{"formula": "ordered Si0.5Ge0.25Sn0.25", "sg": "P3m1", "case": "-3% biaxial strain in the (0001) plane", "xc": "r²SCAN", "remark": "without LO-TO splitting", "highest optical phonon frequency at Γ [cm-1]": 400}